Computed values

When Cr on Ti's site in anatase TiO2 [I41/amd] (charge +1, spin 1/2, about Cs symmetry, nucleus: Cr with 6 O at 1.63 to 2.07 Å, part of the defect and with the most spin) is calculated with r²SCAN on HSE06 geometries (remark: not checked against measurements), the quadrupole coupling eQVzz/h of ⁵³Cr is -10.2 MHz. When a chromium-on-hafnium substitution in HZO [Pc] (polar orthorhombic phase, Hf and Zr in alternate (001) planes, charge -2, spin 2, about C1 symmetry, nucleus: Cr with 5 O at 2.05 to 2.28 Å, part of the defect and with the most spin) is calculated with HSE06 (remark: not checked against measurements), the quadrupole coupling eQVzz/h of ⁵³Cr is 22.7 MHz and the field-gradient asymmetry η is 0.58. We ran r²SCAN on HSE06 geometries on Cr on Ga's site in zinc-blende GaAs [F-43m] (charge 0, spin 3/2, about C3v symmetry, nucleus: Cr with 4 As at 2.46 to 2.47 Å, part of the defect and with the most spin) (remark: not checked against measurements) and found that its quadrupole coupling eQVzz/h of ⁵³Cr is 25.9 MHz. We ran DD-PBE0 on HSE06 geometries on substitutional chromium in cubic carbon [Fd-3m] (charge 0, spin 1, about Td symmetry, nucleus: Cr with 12 C at 1.78 to 2.57 Å, part of the defect and with the most spin) (remark: not checked against measurements) and found that its quadrupole coupling eQVzz/h of ⁵³Cr is 0.00 MHz.